First-principles data

We ran DFT (PBEsol) on CsH5P2O8 (P-1) and found that its conduction-band effective mass is 0.50 mₑ.
When C14H10N4O4 (P-1) (at 1 GPa) is calculated with r²SCAN+rVV10, the conduction-band effective mass is 3.02 mₑ.
We ran DFT (LDA) on AgAuGa₂S₄ (P222₁) and found that its conduction-band effective mass is 0.09 mₑ.
We ran DFT (PBEsol) on KLaSn₂O₆ (P4/mmm) (-1.2% [100] uniaxial strain) and found that its conduction-band effective mass is 0.21 mₑ.
We ran HSE06+D3(BJ) on shcherbinaite (divanadium pentoxide) and found that its conduction-band effective mass is 3.05 mₑ.
We ran rVV10 on C₁₀H₆S₂ (P-1) (at 0.5 gigapascals) and found that its conduction-band effective mass is 1.40 mₑ.
We ran DFT (PBEsol) on Y₄C₃ (I-43d) and found that its conduction-band effective mass is 0.12 mₑ.
We ran DFT (PBEsol) on LiAlSe₂ (lithium aluminum diselenide) (I-42d) and found that its conduction-band effective mass is 0.40 mₑ.
When TiGeO₄ (I4₁/amd) is calculated with hybrid DFT (HSE06), the conduction-band effective mass is 2.65 mₑ.
We ran DFT (LDA) on CaAgTeCl (R-3m) and found that its conduction-band effective mass is 0.23 mₑ.
We ran r²SCAN+D3(BJ) on Cs₂GeCl₃Br (I4mm) (cell parameters taken from Cs₂SnCl₃Br) and found that its conduction-band effective mass is 0.34 mₑ.
We ran DFT (r2SCAN) on IrAsS (Pmn21) and found that its conduction-band effective mass is 0.54 mₑ.
When Ge₃Cl₈ (F-43c) (at 2 gigapascals) is calculated with PBEsol+D3(BJ), the conduction-band effective mass is 1.54 mₑ.
When K₅AgO₂Se (P4/mmm) (cell parameters taken from K₅AgO₂Po) is calculated with AK13, the conduction-band effective mass is 1.33 mₑ.
When Hf₄O₄TeS₃ (I4mm) is calculated with LMBJ (remark: doubtful), the conduction-band effective mass is 0.44 mₑ.
We ran DFT (PBEsol) on Mg4ZnCdSe6 (C2) (remark: doubtful) and found that its conduction-band effective mass is 0.26 mₑ.